r2SCAN run on RhIrCuGe (rhodium iridium copper germanide) [F-43m, No. 216], 193Ir Mössbauer spectrum finished: isomer shift against Ir metal (Ir) = -1.19 mm/s, quadrupole splitting (Ir) = 0.00 mm/s
r2SCAN run on Pd5Pt6Sb (palladium platinum antimonide) [Immm, No. 71] finished: plasma frequency = 4.02 eV, rms Fermi velocity = 2.81 ×10⁵ m/s, resistivity times mean free path = 9.83 ×10⁻¹⁶ Ω m², lowest plasma frequency = 3.72 eV, highest plasma frequency = 4.29 eV, resistivity times mean free path along best axis = 8.88 ×10⁻¹⁶ Ω m²